Calculated properties

With rev-vdW-DF2//r2SCAN+rVV10, we obtain for the reaction O-H* + HfCl4 → O-HfCl3* + HCl at a full inhibitor layer of isopropanol (bound by iPrOH + OH* → C3H7O* + H2O; 5.0 per nm²) on amorphous HfO2 with 6.7 OH per nm² (1.19 nm² cell) (remark: not checked against measurements; from a constrained structure, not a true saddle; one patch of a glass that a learned potential made) a transition-state level, with the zero of energy at the separated reactants of 2.04 eV, a ΔE‡ (from the adsorbed state) of 2.44 eV and a shift of the transition-state energy by the inhibitor, inhibited less uninhibited surface, each at its best site of 3.35 eV.
With optB88-vdW//r2SCAN+rVV10, we obtain for the reaction MoOCl4 → MoOCl3* + Cl* on Ru(0001)-(1×1)-H with H in fcc sites (1.01 nm² periodic slab model) (remark: r2SCAN+rVV10 missed its lab check on barriers; the saddle may be that of another motion) a transition-state level, with the zero of energy at the separated reactants of -0.12 eV.
Calculations on the reaction Hf(MeCp)2Me2 → C14H19Hf* + H* (by C-H scission; Hf(MeCp)2Me2 = dimethylbis(methylcyclopentadienyl)hafnium) at a full inhibitor layer of aniline (bound by aniline → C6H6N* + ½ H2; 2.7 per nm²), less one molecule per cell, on clean W(110) (1.48 nm² periodic slab model) with optB88-vdW//r2SCAN+rVV10 (remark: not checked against measurements) yield a transition-state level, with the zero of energy at the separated reactants of -0.52 eV, a ΔE‡ (from the adsorbed state) of 0.75 eV, a shift of the transition-state energy by the inhibitor, inhibited less uninhibited surface, each at its best site of 1.14 eV and an energy of the adsorbed products relative to the separated reactants of -1.47 eV.
Calculations on the reaction MoCl5 → MoCl4* + Cl* at a full inhibitor layer of aniline (bound by aniline → C6H6N* + ½ H2; 3.9 per nm²) on bare Cu(100) (1.01 nm² cell) with r2SCAN+rVV10 (remark: not checked against measurements; the inhibitors move aside, over an unknown barrier; the top may be a constrained point on the way into the layer) yield a transition-state level, with the zero of energy at the separated reactants of -0.17 eV and a shift of the transition-state energy by the inhibitor, inhibited less uninhibited surface, each at its best site of 4.02 eV.